Simulation summary

| compound | symmetry | case | method | result |
|---|---|---|---|---|
| rubidium lithium aluminum fluoride Rb₂LiAlF₆ | P3̄m1 | (112̄0)-plane biaxial strain: -3% | PET-MAD-S 1.6 (machine-learned potential) | energy relative to the unstrained structure 6.956 meV/atom; mean biaxial stress (tension positive) -2.676 GPa |
| CaSr4Se3S2 | Cm | - | PET-OMat-S (machine-learned potential) | formation energy -2.08 eV atom⁻¹ |
| In2H2IBr3 | P3m1 | - | optB88-vdW | formation energy -0.44 eV atom⁻¹ |
| TlSbF6 | C2/m | +1% biaxial strain in the (001) plane, other dimensions held | sX-LDA | theoretical direct gap E_g,dir 5.065 eV |
| ordered Mg₀.₅Zn₀.₅Se | R3̄m | (0001)-plane biaxial strain: +2% | r²SCAN | atomic volume 20.2 Å³ per atom |
| rubidium palladium platinum hydride Rb₄PdPtH₄ | Cmmm | - | mBEEF | atomic volume 24.9 Å³ per atom |
| copper zirconium phosphide Cu₂ZrP₂ | P3̄m1 | uniaxial strain ∥ [0001]: +3% | HSE | density of electronic states g(E) within roughly 0.2 eV on either side of the Fermi level 0.099 states/eV per atom; energy relative to the unstrained structure 8.162 meV/atom; uniaxial stress σ (positive in tension) 5.550 GPa |
| Ca₅Sb₂OTe | P4/mmm | - | DFT-LDA | formation energy -1.79 eV atom⁻¹ |
| V-Mo compound V₃Mo₅ | P4/mmm | - | r²SCAN | atomic volume 14.6 Å³ per atom |
| chromium cadmium gallium fluoride CrCdGaF₆ | P312 | - | HSE | magnetic moment per atom 0.33 μB/atom |
| palladium platinum germanide PdPt₅Ge₃ | Amm2 | - | HSE | theoretical bandgap 0.00 eV |
| zirconium selenide ZrSe | P4/nmm | - | DFT-LDA | atomic volume 19.2 Å³ per atom |
| Co2Si2Ge | P-3m1 | - | GGA-PBEsol | elastic tensor component C33 307.1 GPa; elastic tensor component C44 81.47 GPa; orientationally averaged unscreened plasma frequency 3.005 eV; in-plane Drude plasma frequency 3.232 eV; ħω_p,c 2.490 eV; ρ_0λ averaged over transport directions 21.50 10⁻¹⁶ Ω m² |
| ordered Ga₀.₄Al₀.₆P₀.₆As₀.₄ | R3m | (0001)-plane biaxial strain: -1% | GFN1-xTB (tight binding) | energy relative to the unstrained structure 1.994 meV/atom; mean biaxial stress (tension positive) -1.487 GPa |
| potassium sodium thallium chloride KNa₂TlCl₄ | P2/m | - | GGA-PBEsol | atomic volume 26.3 Å³ per atom |
| zirconium telluride ZrTe₂ | R3̄m | uniaxial strain ∥ [112̄0]: -1.2% | r²SCAN+D3(BJ) | lowest zone-centre optic mode frequency (negative when imaginary) 101.8 1/cm |